Computed values

Formula & Space group & Method & Volume [Å³/atom] \\
\hline
KY(SO$_4$)$_2$ & C2, no. 5 & r²SCAN & 14.2 \\
Sc$_2$BrCl$_2$ & C2/m, no. 12 & r2SCAN+rVV10 & 23.3 \\